According to DD-RSH-CAM, a Ru interstitial defect in molybdenite (molybdenum(IV) sulfide) [P63/mmc] (remark: a lower state may be missing; this method missed its lab check) has a highest stable charge of 2 e.

According to r²SCAN with HSE06 band edges, Sb on Y's site in rhombohedral YOF [R-3m] (remark: a further charge may be stable) has a highest stable charge of 2 e and a lowest stable charge of 0.00 e.

According to DD-RSH-CAM, Ti on Ga's site in β-Ga2O3 [C2/m] (on the 4i site with 6 O neighbours at a mean 2.00 Å) (remark: a further charge may be stable; this method missed its lab check) has a highest stable charge of 1 e and a lowest stable charge of 0.00 e.

At the HSE06 level, Ir at the Al position in CuAu-I Ga0.5Al0.5As (ordered alloy) (remark: a charge may not be stable) shows a highest stable charge of 2 e.